shorted metal-ferroelectric-metal structure of Pca2_1 Hf0.5Zr0.5O2(001) with W(110) as top and bottom electrodes, 8 cation planes thick, ordered alloy, bcc W strained to fit the film, abrupt single-domain model, polarization counted from cubic fluorite, with Ti in place of all the outermost cations at its top interface, polarized away from the top interface | r²SCAN+rVV10 (remark: not checked against measurements) | change in the top electron barrier on going from the stoichiometric to the off-stoichiometric interface 0.17 eV
ceria (CeO2), interstitial Cu (Cu_i) | HSE06 hybrid DFT | shortest Cu–O bond length, q = +3 1.82 Å | shortest Cu–O bond length, q = +2 2.02 Å | shortest Cu–O bond length, q = +1 2.31 Å
a 5-atom Cu cluster on bare Si0.5Ge0.5(100), with buckled dimers (p(2×2)), lowest heaped or upright form | r²SCAN+rVV10 (remark: an atom lies within the surface) | d_min(Cu-Cu) in the cluster 2.38 Å | d_min to surface Si 2.35 Å | net Bader charge of the cluster 0.26 e | total Hirshfeld spin moment of the cluster 0.0 μB | adhesion energy relative to the free cluster frozen in its supported geometry (positive = bound) 9.76 eV
gas-phase reaction Mo(N(CH3)2)4 + SiH3OH → Mo(N(CH3)2)3(OSiH3) + HN(CH3)2, second reactant: a molecular model of a lone silanol, in its smallest model; surface modeled: silica | PW6B95-D3(BJ)//ωB97X-D3(BJ) (remark: not checked against measurements) | ΔH of reaction at 298 K -31.0 kJ mol⁻¹
α-Al2O3 in #167, Ge incorporated on the Al sublattice (GeAl), charge -1, atom: O with 3 Al at 1.79 to 1.90 Å and 1 Ge at 2.08 Å, 2.1 Å from the defect | HSE06 ΔSCF on r²SCAN geometries (remark: such values missed their lab check) | O 1s binding energy shift with respect to the pristine bulk -1.32 eV
gaseous SiOFBr⁺, doublet, cation of: bromofluorooxosilicon | ωB97X-D3(BJ) | zero-point energy EZP 0.203 eV
ZnInGaO4 in R3m, Au on In's site, with the pure elements as reservoirs | r²SCAN with HSE06 band edges (remark: not checked against measurements) | defect formation enthalpy with the Fermi energy at midgap 5.17 eV | ground-state defect charge for EF − EV = Eg/2 1 e
S in place of one Al atom 5.4 Å below the Al-terminated Al3Ti(110) surface | RPBE on rescaled rev-vdW-DF2 geometries (remark: the same calculation in rev-vdW-DF2 missed its lab check on pure metals; not fully relaxed) | S_Al defect formation energy with chemical potentials from gas-phase H2S minus H2 for S and the elemental solid for Al 0.74 eV
gas-phase dissociation InMePh⁺ → InMe⁺ + Ph | ωB97M-V//ωB97X-D3(BJ) (remark: not checked against measurements) | dissociation energy (T = 0 K) 3.19 eV
O-deficient orthorhombic Pca2_1 HfO2 with uncompensated vacancies on 1.56% of the O sites, (111) film at 0% biaxial strain, Hf32O63 cell, uniform polarization reversal with the polar and spacer layers swapping roles | r2SCAN meta-GGA (remark: the same calculation in r2SCAN+rVV10 missed its lab check; another path to the same state is lower; real films switch at far lower fields) | intrinsic switching field from the maximum slope of the energy path, forward 14.8 MV/cm | homogeneous-switching coercive field from the path's steepest slope, backward 13.5 MV/cm
gas-phase reaction Cu(MeCp) → Cu + MeCp | ωB97M-V//PBE0-D3(BJ) (remark: not checked against measurements) | bond-breaking enthalpy at 298 K 219.1 kJ mol⁻¹ | ΔG (298 K, 1 bar) 178 kJ mol⁻¹ | ΔG (500 K, 1 bar) 151 kJ mol⁻¹ | ΔG (700 K, 1 bar) 123 kJ mol⁻¹
perovskite BaTiO3, (001) film at 0% biaxial strain, space group R3m, pseudocubic axes a ≤ b | DFT-LDA (remark: not checked against measurements) | cell parameter a 3.948 Å | b 3.948 Å | c 3.948 Å | V/Z 61.54 Å^3 | average bond angle at the anions bridging octahedra 174.2 ° | maximum lattice angle deviation from 90° 0.1 °
reaction Al(Me-amd)* → Al* + Me-amd* on Al/Co-terminated CoAl(110), Me-amd: N,N'-dimethylacetamidinate | optB88-vdW//rev-vdW-DF2 (remark: this method puts whole depositions too far uphill) | energy of reaction with all species adsorbed separately 0.68 eV
gas-phase dissociative ionization e⁻ + SiMe(OMe)3 → Si(OMe)3⁺ + CH3 + 2 e⁻ | CCSD(T)//ωB97X-D3(BJ) (remark: not checked against measurements) | reaction threshold energy from thermochemistry at 0 K 10.18 eV
H_i in a-In-Zn-O (In:Zn = 1:5), 150-atom sample no. 3, Fermi level at the conduction band minimum, against ½H2 | DD-PBE0 (remark: a learned potential made the glass; the activation energy is too high, to judge by measurements) | formation energy of the most stable site plus percolation barrier for migration, charge +1 0.44 eV
bare (101) face of anatase-phase TiO2, reaction Hf(NMe2)4 → Hf(NMe2)3* + NMe2* (dissociative adsorption), 1.16 nm² cell | r²SCAN+rVV10 | ZPE contribution to the adsorption energy of the precursor state before reaction 0.04 eV | zero-point vibrational contribution to the energy of reaction, with the separated reactants as the zero of energy and the product as the final state 0.03 eV
a-InGaZnO (In:Ga:Zn = 1:3:6), O atom (bonded to 1 Ga and 2 Zn; 3.16 Å from the defect) at an O vacancy (charge 0; the missing O was bonded to 1 In, 2 Ga and 1 Zn; nearest metals Ga at 1.7 Å, Ga at 1.7 Å, Zn at 1.8 Å, In at 2.7 Å and Ga at 3.2 Å) | LAK on r²SCAN geometries (remark: such values missed their lab check; a learned potential made the glass) | ¹⁷O NMR quadrupolar coupling parameter C_Q 5.08 MHz
α-cristobalite SiO2(101) with 4.9 single silanols per nm², etch step (*O)3Si(SH) + H2O(g) → (*O)2Si(OH)(SH) + *OH (H2O breaking the Si-O back bond), 1.63 nm² cell | r²SCAN+rVV10 | Si-O distance at the transition state (a bond that the reaction forms) 1.82 Å | O-H distance at the transition state (a bond that the reaction forms) 1.05 Å | oxygen–hydrogen separation in the transition state for the bond that breaks 1.44 Å | silicon–oxygen separation in the transition state for the bond that breaks 1.85 Å | lower limit for the imaginary reaction-coordinate frequency of the activated complex 246 cm⁻¹
gaseous Ta(O)H, name: hydridooxotantalum | ωB97X-D3(BJ) (remark: a ground state's spin is unsure) | distance between Ta and O 1.696 Å | distance between Ta and H 1.787 Å | H–Ta–O angle 107 °
gas-phase electron–MoOClBr collision process yielding the MoClBr⁺ fragment ion, a neutral O atom and 2 free electrons | PBE0-D3(BJ)//ωB97X-D3(BJ) (remark: not checked against measurements) | reaction threshold energy from thermochemistry at 0 K 14.95 eV
gas-phase electron–AlI2 collision process yielding the AlI⁺ fragment ion, a neutral I atom and 2 free electrons | ωB97M-V//ωB97X-D3(BJ) (remark: not checked against measurements) | reaction threshold energy from thermochemistry at 0 K 10.21 eV
B(ads) on Ru(10-11) | optB88-vdW//rev-vdW-DF2 (remark: the same calculation in rev-vdW-DF2 missed its lab check) | formation energy referenced to gas-phase BH3 and H2 -2.01 eV
fluorinated bixbyite In2O3(111) with 3.4 F/nm², reaction In* + 3 F* + SiCl4(g) → In vacancy + InF2Cl(g) + SiFCl3(g) at a top In atom (originally bonded to 3 O and 3 F), 1.78 nm² cell | rev-vdW-DF2//r²SCAN+rVV10 (remark: r2SCAN+rVV10 missed its lab check on which materials etch) | total reaction energy per atom removed 4.44 eV
an O vacancy near the interface of amorphous HfO2 on amorphous Al2O3, 3.1 Å into the amorphous Al2O3 from interface 2, at a site bonded to 3 Al | HSE06 hybrid DFT (remark: one site in one model) | integrated spin density in charge state +1 1 μB | minimum aluminum–aluminum separation across the vacancy in the +1 charge state 3.11 Å | highest Hirshfeld atomic spin density, on Al, q = +1 0.33 μB